First-principles data

alpha-lithium azide (010) surface, 8.2 Å film by PBEsol+D3(BJ) → electron affinity χ 1.85 eV
In3GaP2Sb2 (R3m), (11-20) surface, 8.6 Å film by HSE06 hybrid DFT → electron affinity χ 3.63 eV